DFT results

[r2SCAN+rVV10] TeO3 (R-3c): static dielectric constant = 12.6
[r2SCAN] PbTiF6 (No. 216): volume = 15.2 Å³/atom